Simulation summary

Calculations on a substrate-free cubic CeO2 film (Fm-3m fluorite phase, (110) orientation, 8 cation layers) (2 × (O → NH) per face per cell, cell area 42 Å²) with one-shot HSE06 on r2SCAN+rVV10 orbitals and geometries (remark: not checked against measurements) yield a surface energy (mean of both faces, relative to the crystal and free NH3 and H2O at 0 K) of 2.13 J/m², an energy relative to the bulk cubic (fluorite, Fm-3m) phase and free NH3 and H2O at 0 K of 692.2 meV per cation and an energy change from the bare film (per O replaced by NH, taking up NH3 and giving off H2O, negative if favorable) of 1.258 eV.
Calculations on a freestanding (100)-oriented film of rocksalt MgO (Fm-3m, 8 cation layers thick) ((2×2) surface cell of 35 Å², 2 H2O adsorbed per side) with r2SCAN on r2SCAN+rVV10 geometries (remark: the same calculation in r2SCAN+rVV10 missed its lab check) yield a surface energy (mean of both faces, relative to the crystal and free H2O at 0 K) of 0.45 J/m² and an energy change from the bare film (per H2O taken up, negative if favorable) of -0.707 eV.
With r2SCAN+rVV10, we obtain for a slab model of the monoclinic Hf0.5Zr0.5O2 (-111) surface (P21/c, free-standing, 5 cation layers) (hafnium planes alternating with zirconium planes, each surface having 1 oxygen atom(s) per 44 Å² cell replaced with 2 fluorine atoms apiece) (remark: not checked against measurements) a surface energy (mean of both faces, relative to the crystal and free HF and H2O at 0 K) of 0.49 J/m², an energy relative to the bulk monoclinic (P21/c) phase and free HF and H2O at 0 K of 134.7 meV per cation, an energy change from the bare film (per O replaced by 2 F, taking up HF and giving off H2O, negative if favorable) of -2.574 eV, a magnitude of the difference between its faces' vacuum levels of 0.08 eV and a change in ionisation energy from the bare film (from the bulk band edge, mean of both faces) of 0.16 eV.
With LDA on r2SCAN+rVV10 geometries, we obtain for the 13-cation-layer α-Al2O3(10-10) slab (corundum, R-3c) in vacuum (indexed with a = 4.8 Å, b = 4.8 Å, c = 13.0 Å, no adsorbates) (remark: not checked against measurements) a surface energy (mean of both faces) of 2.60 J/m², an energy relative to the bulk α (corundum, R-3c) phase of 384.0 meV per cation and a magnitude of the difference between its faces' vacuum levels of 0.00 eV.
With r2SCAN on r2SCAN+rVV10 geometries, we obtain for a slab model of the monoclinic ZrO2 (001) surface (P21/c, free-standing, 8 cation layers) (relaxed in-plane lattice parameters, as-cut surface areas, clean surfaces) (remark: not checked against measurements) a surface energy (mean of both faces) of 1.44 J/m², an energy relative to the bulk monoclinic (P21/c) phase of 302.6 meV per cation and a magnitude of the difference between its faces' vacuum levels of 0.00 eV.
Calculations on an unsupported (110) nanosheet comprising 8 cationic layers of t-HfO2 (P42/nmc) (orientation given for a 3.6 × 3.6 × 5.2 Å bulk cell, top and bottom each with 2 × (O exchanged for 2 F) per 26 Å²) with HSE06 on r2SCAN+rVV10 geometries (remark: not checked against measurements; it may have no barrier to the lower form; only metastable) yield a surface energy (mean of both faces, relative to the crystal and free HF and H2O at 0 K) of -1.49 J/m², an energy relative to the bulk monoclinic (P21/c) phase and free HF and H2O at 0 K of -147.5 meV per cation, an energy change from the bare film (per O replaced by 2 F, taking up HF and giving off H2O, negative if favorable) of -2.601 eV, a magnitude of the difference between its faces' vacuum levels of 0.03 eV and a change in ionisation energy from the bare film (from the bulk band edge, mean of both faces) of 0.02 eV.
Calculations on the (320) surface of MoSi2 (C11b structure, unreconstructed, vicinal to (110)) with LDA on rescaled PBEsol geometries (remark: not checked against measurements) yield a surface energy of 2.69 J/m².
Calculations on a freestanding anatase-phase (I41/amd) TiO2 nanosheet with (101) faces and 4 cation layers (pristine surface) with PBEsol on r2SCAN+rVV10 geometries (remark: not checked against measurements) yield a surface energy (mean of both faces) of 0.58 J/m² and a magnitude of the difference between its faces' vacuum levels of 0.00 eV.
Calculations on a free-standing (0001) film of 6 cation layers cut from wurtzite (P63mc) ZnO (2×2 cell, with 2 × (Cl⁻ added on the positive face and H⁺ added on the negative face) per 36 Å² cell) with LDA on r2SCAN+rVV10 geometries (remark: not checked against measurements) yield a surface energy (mean of both faces, relative to the crystal and free HCl at 0 K) of 0.14 J/m² and an energy relative to the bulk wurtzite (P63mc) phase and free HCl at 0 K of 26.3 meV per cation.
With RPBE on rescaled PBEsol geometries, we obtain for the (110) surface of CoSi2 (fluorite structure, unreconstructed, vicinal to (111), terraces terminated by a complete Si-Co-Si trilayer, second most stable edge termination in PBEsol at mid-range chemical potentials, lowest-coordinated atom 3-fold Si, Si excess of 1 per period relative to bulk plus terraces) (remark: not checked against measurements) a surface energy (chemical potentials midway between the pure elements' limits) of 2.13 J/m².
Calculations on the (10-10) surface of Pd2Si (P-62m) (outer planes as cut: Si/Pd/Pd/Si at depths of 0.0/0.3/1.5/1.9 Å) with r2SCAN+rVV10//rev-vdW-DF2 (remark: not checked against measurements) yield a surface energy (at mid-range chemical potentials) of 2.37 J/m².
Calculations on the (010) surface of ZrSi2 (Cmcm) (outer planes as cut: Zr/Si/Si/Zr at depths of 0.0/0.8/2.3/3.1 Å, axes: 3.7 × 14.8 × 3.7 Å) with r2SCAN+rVV10//rev-vdW-DF2 (remark: not checked against measurements) yield a surface energy (at mid-range chemical potentials) of 2.40 J/m².
With rev-vdW-DF2, we obtain for the (101) surface of PtSi (Pnma) (outer planes as cut: Si/Si/Si/Si at depths of 0.0/0.7/1.5/2.2 Å, axes: 5.7 × 3.6 × 6.0 Å) (remark: not checked against measurements) a surface energy (at mid-range chemical potentials) of 2.14 J/m², a surface energy (Si-poor limit) of 2.42 J/m² and a surface energy (Si-rich limit) of 1.86 J/m².
Calculations on the (2 1 -1) surface of WSi2 (C11b structure, unreconstructed, vicinal to (110), third lowest-energy edge termination in PBEsol at midway chemical potentials, whose least coordinated atom is W with 5 neighbours, with 1 fewer Si atom per period than the crystal and its terraces would have) with RPBE on rescaled PBEsol geometries (remark: not checked against measurements) yield a surface energy (chemical potentials midway between the pure elements' limits) of 2.90 J/m².
Calculations on the (100) surface of AlCu (C2/m) (outer planes as cut: Al/Al/Cu/Cu at depths of 0.0/0.3/1.2/1.3 Å, axes: 12.1 × 4.1 × 6.9 Å) with rev-vdW-DF2 (remark: not checked against measurements) yield a surface energy (at mid-range chemical potentials) of 1.55 J/m², a surface energy (Al-poor limit) of 1.60 J/m² and a surface energy (Al-rich limit) of 1.49 J/m².
With optB88-vdW//rev-vdW-DF2, we obtain for the (100) surface of Al3Nb (I4/mmm) (axes: 3.8 × 3.8 × 8.6 Å) (remark: not checked against measurements) a surface energy of 2.03 J/m².
With rev-vdW-DF2, we obtain for the (001) surface of NiSi (Pnma) (outer planes as cut: Ni/Si/Si/Ni at depths of 0.0/0.6/1.5/2.1 Å, axes: 5.2 × 3.4 × 5.6 Å) (remark: not checked against measurements) a surface energy of 2.55 J/m².
With r2SCAN+rVV10, we obtain for a free-standing (110) film of 4 cation layers cut from rutile (P42/mnm) GeO2 (in-plane lattice relaxed, with areas as cut, bare) (remark: not checked against measurements) a surface energy (mean of both faces) of 1.38 J/m², an energy relative to the bulk rutile (P42/mnm) phase of 385.0 meV per cation and a magnitude of the difference between its faces' vacuum levels of 0.00 eV.
Calculations on the (210) surface of RuSi (Pm-3m) (outer planes as cut: Ru/Si/Ru/Si at depths of 0.0/0.7/1.3/2.0 Å) with RPBE//rev-vdW-DF2 (remark: not checked against measurements) yield a surface energy (at mid-range chemical potentials) of 1.97 J/m².
With RPBE on rescaled PBEsol geometries, we obtain for the (4 4 -1) surface of NiAl (Pm-3m) (unreconstructed, vicinal to (110), second lowest-energy edge termination in PBEsol at midway chemical potentials, whose least coordinated atom is Ni with 7 neighbours, with 0.5 fewer Al atoms per period than the crystal and its terraces would have) (remark: not checked against measurements) a surface energy (chemical potentials midway between the pure elements' limits) of 1.65 J/m².
With PBEsol on r2SCAN+rVV10 geometries, we obtain for a freestanding 6-cation-layer (001) slab cleaved from bulk C2/m β-Ga2O3 (1 H2O adsorbed per side per 37 Å², (2×1) surface unit cell, indices of the 12.2 × 3.0 × 5.8 Å bulk cell) (remark: the same calculation in r2SCAN+rVV10 missed its lab check) a surface energy (mean of both faces, relative to the crystal and free H2O at 0 K) of 0.50 J/m² and an energy change from the bare film (per H2O taken up, negative if favorable) of -2.128 eV.
With r2SCAN on r2SCAN+rVV10 geometries, we obtain for a freestanding (110)-oriented film of rocksalt AlN (Fm-3m, 9 cation layers thick) (pristine surface) (remark: not checked against measurements) a surface energy (mean of both faces) of 3.55 J/m², an energy relative to the bulk wurtzite (P63mc) phase of 896.9 meV per cation, an energy of the crystal that it was cut from relative to the bulk wurtzite (P63mc) phase of 331.0 meV per cation and a magnitude of the difference between its faces' vacuum levels of 0.02 eV.